Relaxed structures from a DFT study of an ordered monolayer of the amine C8H19N (R-NH2 → RNH2*, R = octyl) on bare ZrN(100)

They can include metastable forms, forms that only their symmetry keeps from distorting, and reference structures, such as a clean host or a free molecule. Many lattices were held, and may come from another functional. Learned potentials proposed many of the starting structures, and made any amorphous part.

A slab (8 C, 19 H, 9 N and 8 Zr atoms), relaxed in rev-vdW-DF2 with the first 8 atoms held:
44
Lattice="4.4883 0.8977 0 -0.8977 4.4883 0 0 0 36" pbc="T T F"
N 0 0 1
Zr 2.244 0.449 1
Zr -0.449 2.244 1
N 1.795 2.693 1
Zr 0 0 3.289
N 2.244 0.449 3.289
N -0.449 2.244 3.289
Zr 1.795 2.693 3.289
Zr -0.447 2.245 5.611
N 1.796 2.693 5.6
N -0.898 4.487 5.607
Zr 1.348 4.937 5.61
Zr 1.802 2.689 7.794
Zr 4.484 0.902 7.868
N -0.444 2.245 7.945
N 1.349 4.936 7.939
H 0.435 4.415 10.243
N 0.322 0.123 10.296
H 0.235 1.117 10.551
H 3.052 3.666 10.807
C 3.257 4.643 11.293
H 2.272 5.087 11.527
H 0.563 3.092 12.285
C -0.415 3.535 12.566
H -0.185 4.518 13.025
H 3.122 2.565 13.113
C 3.387 3.531 13.591
H 2.427 3.986 13.905
H 0.722 1.911 14.5
C -0.233 2.37 14.821
H 0.039 3.337 15.288
H 3.305 1.409 15.395
C 3.589 2.372 15.865
H 2.64 2.837 16.195
H 0.927 0.725 16.752
C -0.015 1.204 17.082
H 0.281 2.169 17.539
H 2.599 4.757 17.677
C 3.799 1.228 18.14
H 2.862 1.715 18.468
H 0.24 4.051 19.061
C 0.197 0.058 19.355
H 0.465 0.997 19.867
H 3.281 4.796 20.088

A slab (8 C, 19 H, 9 N and 8 Zr atoms), relaxed in rev-vdW-DF2 with the first 8 atoms held:
44
Lattice="4.4883 0.8977 0 -0.8977 4.4883 0 0 0 36" pbc="T T F"
N 0 0 1
Zr 2.244 0.449 1
Zr -0.449 2.244 1
N 1.795 2.693 1
Zr 0 0 3.289
N 2.244 0.449 3.289
N -0.449 2.244 3.289
Zr 1.795 2.693 3.289
Zr 2.244 0.451 5.61
N 4.487 0.898 5.607
Zr -0.45 2.246 5.609
N 1.796 2.694 5.6
Zr 1.79 2.697 7.795
N 2.243 0.455 7.944
N 4.038 3.145 7.937
Zr -0.893 4.487 7.868
H 3.928 2.117 10.234
N -0.008 0.35 10.294
H 0.948 0.633 10.55
H 2.193 4.249 10.799
C 3.013 4.812 11.291
H 3.792 4.069 11.544
H 2.615 1.746 12.258
C 3.389 1.009 12.553
H 4.206 1.592 13.022
H 1.117 3.908 13.079
C 1.901 4.521 13.57
H 2.681 3.806 13.896
H 1.419 1.44 14.463
C 2.203 0.731 14.793
H 2.985 1.35 15.276
H -0.055 3.626 15.338
C 0.718 4.255 15.823
H 1.507 3.555 16.161
H 0.205 1.155 16.703
C 1.009 0.47 17.037
H 1.778 1.115 17.507
H 3.278 4.246 17.612
C -0.444 3.994 18.085
H 0.363 3.313 18.414
H 3.515 1.778 19.004
C 4.342 1.111 19.299
H 0.61 0.831 19.811
H 3.049 4.879 20.033

A slab (8 C, 19 H, 9 N and 8 Zr atoms), relaxed in rev-vdW-DF2 with the first 8 atoms held:
44
Lattice="4.4883 0.8977 0 -0.8977 4.4883 0 0 0 36" pbc="T T F"
N 0 0 1
Zr 2.244 0.449 1
Zr -0.449 2.244 1
N 1.795 2.693 1
Zr 0 0 3.289
N 2.244 0.449 3.289
N -0.449 2.244 3.289
Zr 1.795 2.693 3.289
N 1.796 2.693 5.607
Zr 4.038 3.14 5.61
N -0.898 4.488 5.601
Zr 1.348 4.935 5.609
Zr -0.891 4.483 7.795
N -0.447 2.239 7.945
Zr 1.79 2.696 7.867
N 1.348 4.934 7.937
H 2.412 1.538 10.262
N 1.798 2.366 10.294
H 0.858 2.016 10.528
H 3.06 3.957 10.831
C 2.273 3.33 11.303
H 1.434 4.009 11.542
H 3.675 2.028 12.286
C 2.823 2.679 12.57
H 2.056 2.006 13.003
H -0.514 3.519 13.157
C 3.282 3.687 13.623
H 2.413 4.276 13.976
H 0.387 1.594 14.465
C 3.974 3.03 14.818
H 3.31 2.253 15.245
H 0.492 3.932 15.478
C -0.122 3.12 15.916
H 3.453 4.509 16.307
H 1.584 2.036 16.686
C 0.643 2.476 17.071
H 0.058 1.625 17.471
H 1.522 4.311 17.799
C 0.967 3.446 18.207
H 0.022 3.857 18.611
H 2.734 2.413 18.962
C 1.772 2.802 19.335
H 1.224 1.955 19.781
H 1.99 3.521 20.141

A slab (16 C, 38 H, 22 N and 20 Zr atoms), relaxed in rev-vdW-DF2 with the first 20 atoms held:
96
Lattice="0 11.6696 0 -4.4883 -0.8977 0 0 0 36" pbc="T T F"
Zr -2.244 -0.449 1
N 0 0 1
N -2.693 1.795 1
Zr -0.449 2.244 1
Zr -3.142 4.04 1
N -0.898 4.488 1
N -3.591 6.284 1
Zr -1.346 6.732 1
Zr -4.04 8.528 1
N -1.795 8.977 1
N -2.244 -0.449 3.289
Zr 0 0 3.289
Zr -2.693 1.795 3.289
N -0.449 2.244 3.289
N -3.142 4.04 3.289
Zr -0.898 4.488 3.289
Zr -3.591 6.284 3.289
N -1.346 6.732 3.289
N -4.04 8.528 3.289
Zr -1.795 8.977 3.289
N 0 0.003 5.609
N -2.691 1.791 5.604
Zr -0.45 2.255 5.586
Zr -3.141 4.041 5.585
N -0.899 4.492 5.594
N -3.592 6.283 5.6
Zr -1.346 6.735 5.597
Zr -4.038 8.529 5.587
N -1.794 8.974 5.602
Zr -2.241 11.209 5.583
Zr -4.486 -0.892 7.789
Zr -2.69 1.79 7.78
Zr -0.9 4.474 7.84
Zr -3.585 6.288 7.771
N -2.244 -0.444 7.917
N -0.445 2.242 7.921
N -3.14 4.038 7.915
N -1.345 6.733 7.924
N -4.038 8.531 7.925
Zr -1.799 8.988 7.852
H -0.609 5.759 10.216
N -0.795 4.746 10.27
N -1.658 9.133 10.303
H -3.38 2.984 10.42
H -0.638 9.023 10.38
H -1.872 10.112 10.541
H -2.696 7.319 10.572
H -1.722 4.642 10.699
H -0.63 2.103 10.756
C -4.259 3.153 11.076
C -2.365 8.183 11.189
C -0.297 2.728 11.61
H -3.282 8.676 11.56
H -2.902 0.777 11.773
H -3.918 3.782 11.925
H -0.568 7.276 11.945
H -1.188 2.923 12.239
H -0.191 0.03 12.396
C -3.74 1.082 12.434
H -2.593 5.791 12.418
C -1.524 7.663 12.353
H -1.255 8.499 13.027
C -4.306 -0.143 13.15
C -2.221 6.549 13.136
H -3.305 1.768 13.189
H -2.424 10.501 13.474
H -3.12 6.949 13.64
H -0.701 1.056 13.744
H -0.383 5.541 13.651
H -2.344 3.961 14.022
C -3.292 10.847 14.069
C -1.316 5.856 14.156
H -4.214 8.892 14.17
H -2.886 -0.07 14.774
C -1.959 4.635 14.813
H -1.008 6.579 14.936
C -3.872 9.682 14.868
H -0.121 3.537 15.11
H -1.972 8.76 15.34
H -2.843 4.947 15.401
H -0.29 10.92 15.405
H -2.045 1.97 15.545
C -0.999 3.85 15.708
C -2.886 9.084 15.872
H -3.779 7.096 15.991
C -1.64 2.617 16.346
H -0.606 4.515 16.502
H -4.289 0.578 16.628
H -2.561 9.878 16.571
C -3.464 7.912 16.664
H -2.511 2.93 16.951
C -0.672 1.813 17.214
H -4.35 8.222 17.243
H -2.729 7.495 17.371
H -1.157 0.92 17.639
H -0.293 2.419 18.053

A slab (16 C, 38 H, 22 N and 20 Zr atoms), relaxed in rev-vdW-DF2 with the first 20 atoms held:
96
Lattice="-3.5906 6.2836 0 -6.2836 -3.5906 0 0 0 36" pbc="T T F"
Zr -6.732 -1.347 1
N -4.488 -0.898 1
Zr -2.244 -0.449 1
N 0 0 1
N -7.181 0.898 1
Zr -4.937 1.346 1
N -2.693 1.795 1
Zr -7.63 3.142 1
N -5.386 3.591 1
Zr -3.142 4.04 1
N -6.732 -1.347 3.289
Zr -4.488 -0.898 3.289
N -2.244 -0.449 3.289
Zr 0 0 3.289
Zr -7.181 0.898 3.289
N -4.937 1.346 3.289
Zr -2.693 1.795 3.289
N -7.63 3.142 3.289
Zr -5.386 3.591 3.289
N -3.142 4.04 3.289
Zr -6.743 -1.361 5.593
N -4.488 -0.898 5.611
Zr -2.231 -0.436 5.592
N -7.174 0.896 5.613
Zr -4.921 1.347 5.584
N -2.694 1.799 5.591
N -9.871 2.689 5.597
Zr -7.644 3.14 5.588
N -5.392 3.591 5.606
Zr -3.139 4.037 5.591
Zr -6.287 -3.582 7.837
Zr -4.484 -0.9 7.778
Zr -7.166 0.895 7.776
Zr -2.696 1.8 7.841
Zr -5.392 3.585 7.771
N -6.723 -1.346 7.94
N -2.247 -0.452 7.943
N -4.939 1.348 7.922
N -7.624 3.14 7.924
N -3.14 4.035 7.926
H -3.216 4.834 9.965
H -1.717 1.071 10.285
N -2.52 1.711 10.29
N -3.447 5.78 10.322
H -4.138 0.399 10.413
H -7.737 2.747 10.436
H -4.812 2.902 10.573
H -2.185 2.596 10.691
H -5.749 -1.55 10.758
H -4.291 5.67 10.899
C -3.652 1.154 11.058
C -8.609 2.74 11.113
C -4.667 2.224 11.44
C -5.306 -2.126 11.597
H -5.645 1.736 11.603
H -4.344 -1.638 11.834
H -3.311 0.634 11.977
H -8.36 2.093 11.981
H -5.578 4.739 12.352
H -7.002 -0.062 12.508
H -3.359 3.59 12.54
H -0.892 1.054 12.661
C -4.298 3.021 12.694
C -6.198 -2.044 12.839
C -5.41 3.971 13.136
H -6.359 3.402 13.198
C -6.429 -0.602 13.291
H -5.45 -0.087 13.353
H -4.092 2.308 13.518
H -5.717 -2.611 13.662
H -2.818 0.104 14.15
H -7.963 1.506 14.3
H -4.207 5.225 14.437
C -5.155 4.654 14.479
C -7.143 -0.468 14.635
H -1.841 2.611 14.592
H -3.657 -1.268 14.888
C -2.704 -0.702 14.902
C -7.343 0.987 15.059
H -6.363 1.504 15.053
H -5.011 3.877 15.256
H -6.556 -0.997 15.412
H -3.824 1.642 15.96
H -8.8 3.149 16.099
C -2.513 -0.073 16.282
H -1.575 0.512 16.292
C -7.99 1.151 16.434
H -2.688 4.232 16.44
H -4.626 0.249 16.721
C -3.685 0.823 16.686
C -8.165 2.617 16.829
H -7.191 3.135 16.86
H -2.383 -0.874 17.033
H -7.371 0.633 17.19
H -3.53 1.279 17.676
H -8.634 2.722 17.819

A slab (16 C, 38 H, 22 N and 20 Zr atoms), relaxed in rev-vdW-DF2 with the first 20 atoms held:
96
Lattice="0 11.6696 0 -4.4883 -0.8977 0 0 0 36" pbc="T T F"
Zr -2.244 -0.449 1
N 0 0 1
N -2.693 1.795 1
Zr -0.449 2.244 1
Zr -3.142 4.04 1
N -0.898 4.488 1
N -3.591 6.284 1
Zr -1.346 6.732 1
Zr -4.04 8.528 1
N -1.795 8.977 1
N -2.244 -0.449 3.289
Zr 0 0 3.289
Zr -2.693 1.795 3.289
N -0.449 2.244 3.289
N -3.142 4.04 3.289
Zr -0.898 4.488 3.289
Zr -3.591 6.284 3.289
N -1.346 6.732 3.289
N -4.04 8.528 3.289
Zr -1.795 8.977 3.289
N -0.001 0.003 5.605
N -2.691 1.792 5.605
Zr -0.449 2.256 5.58
Zr -3.141 4.04 5.587
N -0.899 4.491 5.606
N -3.591 6.283 5.605
Zr -1.348 6.73 5.6
Zr -4.039 8.523 5.586
N -1.794 8.971 5.595
Zr -2.242 11.208 5.585
Zr -0.002 0.001 7.779
Zr -2.693 1.784 7.781
Zr -3.595 6.275 7.779
Zr -1.794 8.991 7.842
N -2.249 -0.447 7.915
N -0.443 2.238 7.899
N -3.137 4.032 7.924
Zr -0.89 4.486 7.858
N -1.349 6.732 7.936
N -4.042 8.528 7.919
H -0.937 3.067 10.211
N -0.723 4.075 10.28
H -2.13 7.791 10.265
N -1.927 8.8 10.281
H -3.807 9.726 10.406
H -4.212 3.232 10.524
H -0.998 8.903 10.707
H -2.057 -0.193 10.765
H -2.447 5.156 10.799
C -2.939 9.534 11.07
C -1.555 4.738 11.305
H -0.394 6.555 11.267
C -2.389 10.844 11.613
H -4.264 0.238 11.809
H -3.309 8.919 11.916
C -0.801 5.851 12.021
H -1.919 4.008 12.055
H -1.494 10.631 12.231
H -2.458 1.856 12.423
C -3.421 -0.078 12.457
H -4.416 4.526 12.549
H -2.596 6.959 12.492
C -1.694 6.589 13.017
H -0.628 8.474 12.98
H -3.852 -0.769 13.21
C -2.842 1.139 13.177
H -0.223 3.084 13.493
C -1.008 7.753 13.732
H -1.962 0.826 13.772
H -2.067 5.87 13.772
C -3.851 1.832 14.093
H -2.888 3.77 14.194
H -2.843 8.808 14.168
H -0.117 7.382 14.271
H -0.894 10.377 14.615
C -1.933 8.481 14.707
H -4.265 1.085 14.799
C -3.266 2.996 14.891
H -0.657 4.886 15.292
C -1.294 9.69 15.388
H -2.382 2.646 15.458
H -2.281 7.768 15.481
H -3.13 10.788 15.667
C -4.265 3.632 15.858
H -3.287 5.58 16.007
H -0.421 9.363 15.985
H -1.211 0.694 16.24
C -2.271 10.457 16.279
H -0.156 3.751 16.547
C -3.673 4.785 16.669
C -1.642 -0.006 16.976
H -2.688 9.767 17.037
H -2.831 4.442 17.293
H -4.422 5.241 17.335
H -2.384 0.549 17.572
H -0.828 11.355 17.652

A slab (8 C, 19 H, 13 N and 12 Zr atoms), relaxed in rev-vdW-DF2 with the first 12 atoms held:
52
Lattice="-3.5906 6.2836 0 -4.4883 -0.8977 0 0 0 36" pbc="T T F"
Zr -2.244 -0.449 1
N 0 0 1
Zr -4.937 1.347 1
N -2.693 1.795 1
N -5.386 3.591 1
Zr -3.142 4.04 1
N -2.244 -0.449 3.289
Zr 0 0 3.289
N -4.937 1.347 3.289
Zr -2.693 1.795 3.289
Zr -5.386 3.591 3.289
N -3.142 4.04 3.289
N -4.488 -0.892 5.611
Zr -4.939 1.361 5.586
N -2.691 1.789 5.608
N -5.385 3.587 5.595
Zr -3.141 4.038 5.583
Zr -5.829 5.815 5.59
Zr -2.685 1.786 7.782
Zr -8.077 5.385 7.786
N -2.241 -0.447 7.931
N -4.936 1.339 7.921
Zr -5.394 3.593 7.852
N -3.142 4.033 7.925
H -4.729 2.438 10.259
N -5.236 3.336 10.29
H -3.683 4.725 10.435
H -2.31 -0.373 10.622
H -6.145 3.135 10.725
C -4.498 4.344 11.082
H -4.784 -0.143 11.521
C -5.397 5.492 11.516
H -2.459 1.895 12.02
H -4.032 3.886 11.977
C -1.016 0.302 12.234
H -6.186 5.102 12.189
C -1.891 1.4 12.835
H -4.832 2.011 12.952
H -3.999 6.132 13.042
H -2.647 0.942 13.5
H -2.538 4.045 13.461
C -5.581 1.545 13.619
C -6.447 2.633 14.253
H -5.003 1.035 14.415
H -4.908 4.146 14.381
H -2.708 3.058 14.916
H -7.085 5.316 14.876
C -5.657 3.676 15.044
C -6.543 4.759 15.659
H -5.083 3.167 15.841
H -5.952 5.489 16.236
H -7.296 4.323 16.336

A slab (8 C, 19 H, 13 N and 12 Zr atoms), relaxed in rev-vdW-DF2 with the first 12 atoms held:
52
Lattice="-3.5906 6.2836 0 -4.4883 -0.8977 0 0 0 36" pbc="T T F"
Zr -2.244 -0.449 1
N 0 0 1
Zr -4.937 1.347 1
N -2.693 1.795 1
N -5.386 3.591 1
Zr -3.142 4.04 1
N -2.244 -0.449 3.289
Zr 0 0 3.289
N -4.937 1.347 3.289
Zr -2.693 1.795 3.289
Zr -5.386 3.591 3.289
N -3.142 4.04 3.289
Zr -2.247 -0.435 5.584
Zr -4.937 1.345 5.583
N -2.692 1.793 5.597
N -5.388 3.595 5.612
Zr -3.139 4.022 5.59
N -3.589 6.278 5.611
Zr -5.388 3.59 7.789
Zr -3.593 6.273 7.789
N -4.935 1.342 7.925
Zr -2.686 1.801 7.854
N -3.145 4.039 7.926
N -5.832 5.83 7.914
H -2.93 0.519 10.292
N -2.722 1.53 10.284
H -4.588 2.472 10.473
H -1.774 1.624 10.673
H -2.74 4.174 10.72
C -3.697 2.284 11.105
C -3.116 3.603 11.592
H -4.922 4.788 11.639
H -4.036 1.685 11.975
H -2.245 3.396 12.246
H -7.459 5.36 12.345
C -4.146 4.44 12.352
H -1.672 0.661 13.018
H -4.675 3.806 13.09
C -3.538 5.642 13.074
C -0.988 0.232 13.778
H -7.281 4.389 13.812
H -4.165 1.047 13.987
H -2.051 2.714 14.388
H -5.214 5.882 14.427
C -4.87 0.465 14.611
C -1.423 2.313 15.206
H -4.614 3.165 15.348
H -4.258 0.031 15.426
H -2.109 1.745 15.86
C -5.291 2.574 15.988
H -6.062 3.257 16.381
H -4.701 2.207 16.843

A slab (8 C, 19 H, 13 N and 12 Zr atoms), relaxed in rev-vdW-DF2 with the first 12 atoms held:
52
Lattice="-3.5906 6.2836 0 -4.4883 -0.8977 0 0 0 36" pbc="T T F"
Zr -2.244 -0.449 1
N 0 0 1
Zr -4.937 1.347 1
N -2.693 1.795 1
N -5.386 3.591 1
Zr -3.142 4.04 1
N -2.244 -0.449 3.289
Zr 0 0 3.289
N -4.937 1.347 3.289
Zr -2.693 1.795 3.289
Zr -5.386 3.591 3.289
N -3.142 4.04 3.289
Zr -4.933 1.328 5.591
N -2.693 1.801 5.605
N -5.385 3.584 5.607
Zr -3.146 4.055 5.589
Zr -5.833 5.833 5.585
N -3.59 6.282 5.591
Zr -4.489 -0.893 7.847
Zr -2.695 1.793 7.784
Zr -5.387 3.581 7.779
N -2.244 -0.448 7.921
N -4.94 1.347 7.93
N -3.143 4.032 7.93
H -3.776 1.294 10.249
H -3.484 5.002 10.294
N -3.493 6.032 10.301
H -5.939 5.32 10.43
H -0.762 0.042 10.772
C -3.214 -0.636 11.028
C -3.255 0.89 11.144
H -2.228 1.306 11.122
H -4.494 3.364 11.674
H -6.72 5.195 12.037
H -4.999 1.053 12.438
C -3.949 1.405 12.408
H -2.876 3.28 12.39
C -3.921 2.929 12.519
H -4.816 5.489 13.186
H -3.458 0.963 13.297
C -4.47 3.452 13.849
H -5.537 3.17 13.942
C -4.323 4.963 14.027
H -3.251 5.234 13.966
H -1.635 1.258 14.713
H -3.949 2.94 14.682
C -4.897 5.476 15.349
H -5.968 5.205 15.407
H -4.572 0.096 15.536
C -1.147 0.702 15.532
H -4.405 4.947 16.186
H -1.591 1.045 16.48
